- hydroxylated bixbyite In2O3(111) substrate with 3.4 × 10¹⁴ bridging OH groups/cm², C atom (in C2F3O2; bonded to 3 F and C) of the adsorbed product of the step OH* + CF3COOH → O2CCF3* + H2O, adsorbate coverage of 0.56 per nm²: r2SCAN+rVV10 (remark: the product may have lower forms) shortest C–F bond length 1.33 angstrom, longest C-F bond distance 1.37 angstrom, d_C-C 1.55 angstrom, height relative to the topmost heavy atom of the surface before adsorption 1.9 angstrom
- gaseous Zr(OMe)4(OMe2), name: (dimethyl ether)tetramethoxozirconium: binary-encounter-Bethe (BEB) theory on Hartree-Fock orbitals with an ωB97M-V threshold (remark: not checked against measurements) Maxwellian EII rate coefficient at kT_e = 2 eV 5.1e-16 m³/s, Maxwellian EII rate coefficient at kT_e = 3 eV 4.3e-15 m³/s, Maxwellian EII rate coefficient at kT_e = 5 eV 3e-14 m³/s, Maxwellian EII rate coefficient at kT_e = 10 eV 1.7e-13 m³/s
- ZrSiO4 (I41/amd), N on O's site, charge +2, spin 1/2, about C1 symmetry, nucleus: Zr with 8 O at 2.04 to 2.53 Å, 3.43 Å from the atom with the most spin: HSE06 (remark: a lower, rearranged state exists; the isotropic part is numerically unsure by about 3 MHz; the isotropic part lacks core polarization) smallest-magnitude principal value of the ⁹¹Zr hyperfine tensor -2.41 MHz, intermediate-magnitude principal value of the ⁹¹Zr hyperfine tensor -2.48 MHz, zirconium-91 principal hyperfine coupling (largest in magnitude) -5.83 MHz
- H-terminated Ge(001)-(2×1) except at the reaction site, reaction I* + H* → HI(g) (recombinative desorption) at neighbouring atoms of two dimers in one row (Ge-I and Sn-H), surface supercell of 2.56 nm²: RPBE//r2SCAN+rVV10 (remark: r2SCAN+rVV10 missed its lab check on barriers; no saddle was found) activation energy barrier (Ea) 1.47 eV